Calculated properties

Calculations on BiKO2 (C2/c) (+3% biaxial strain in the (010) plane, other dimensions held) with r2SCAN (remark: without LO-TO splitting) yield a maximum zone-center phonon frequency (no LO-TO splitting) of 535 cm⁻¹.
Calculations on Ag2Nb3 (I4/mmm) with optB88-vdW yield a formation energy from the elements of 0.10 eV per atom.
Calculations on CuInGeS4 (I-4) (+1% biaxial strain in the (100) plane) with HSE06 yield a theoretical E_gap of 2.33 eV.
With PBEsol, we obtain for WCs3O3F3 (R3) a B_0 of 31 GPa.
Calculations on Ti4Se5Te3 (P3m1) (on the lattice of Mo4Se5Te3) with r2SCAN+rVV10 yield a near-Fermi-level density of states (DOS, window half-width ≈ 0.4 eV) of 0.632 states/eV per atom.
Calculations on Bi2PtSr (Cmmm) with optB88-vdW (remark: doubtful) yield a mean carrier speed at the Fermi energy of 4.694 10⁵ m/s.
Calculations on RhNaSe2 (P-3m1) with r2SCAN yield a theoretical E_gap of 0.90 eV.
Calculations on TlNaSSe (I212121) with PBEsol yield a lowest optical-branch frequency at the BZ center (negative for an imaginary mode) of 47.23 cm⁻¹.
Calculations on Al2BaSe4 (I422) with r2SCAN yield a theoretical minimum direct band gap of 3.674 eV.
With HSE06, we obtain for hexagonal close-packed Ti (+2% uniaxial strain along [0001], other dimensions held) a near-Fermi-level density of states (DOS, window half-width ≈ 0.2 eV) of 0.579 states/eV per atom, a mean carrier speed at the Fermi energy of 4.116 10⁵ m/s, an energy relative to the unstrained structure of 5.305 meV/atom and a uniaxial stress (+ tensile, − compressive) of 4.884 GPa.
When unstrained CdCu2SiS4 (orthorhombic, Pmn21) is measured, the band gap is 2.45 eV. With HSE06, we obtain for CdCu2SiS4 (Pmn21) (+1.5% uniaxial strain along [010], other dimensions held) a theoretical minimum direct band gap of 2.311 eV.
With HSE06, we obtain for Mg2STe (P3m1) a theoretical minimum direct band gap of 2.387 eV.
With LDA, we obtain for ZrSe2 (R-3m) (at 2 GPa) a volume per atom of 23.7 Å3/atom.
With PBEsol, we obtain for Cu4Zn2Pt (I4/mmm) a lowest optical-branch frequency at the BZ center (negative for an imaginary mode) of 62.90 cm⁻¹, an ab-plane electron-phonon resistivity at 300 K of 3.804 micro-ohm cm, a ρ_c (phonon-limited, 300 K) of 54.70 micro-ohm cm, an electron-phonon coupling constant λ of 0.116 and an average distance an electron travels between collisions at 300 K of 33.71 nm.
With PBEsol, we obtain for TlIrHfMg (F-43m) a B_0 of 144 GPa.
With r2SCAN+rVV10, we obtain for Ta2AlLuO8 (Cmmm) a m_e* of 1.31 m0.
Calculations on CdSnSb2 (I-42d) with r2SCAN yield a volume per atom of 35.0 Å3/atom.
Calculations on MoZrW2S8 (P3m1) with rVV10 yield a volume per atom of 19.5 Å3/atom.
With r2SCAN, we obtain for Mo5Ti (Cmmm) a density of 9.363 g/cm³, a nearest-neighbor distance averaged over all atoms of 2.708 Å, a cell parameter a of 4.445 Å, a b-axis lattice constant of 9.460 Å, a cell parameter along the c axis of 4.451 Å and an avg. NN distance at the Ti site (8 neighbors) of 2.738 Å.
With r2SCAN, we obtain for TeO3 (R-3c) (+1.6% uniaxial strain along [0001]) (remark: doubtful: two programs disagree under PBEsol) a theoretical minimum direct band gap of 1.844 eV.
With r2SCAN, we obtain for AlInTe2 (Cm) a theoretical E_gap of 0.86 eV.
With TASK, we obtain for Al2In3PAs4 (R3m) a m_e* of 0.11 m0.
Calculations on CaClAt (P4/nmm) with HSE06+D3 yield a theoretical E_gap of 3.90 eV.
With r2SCAN-L, we obtain for 1T-VS2 (+2.4% uniaxial strain along [11-20]) a magnetization M of 0.33 μB per atom.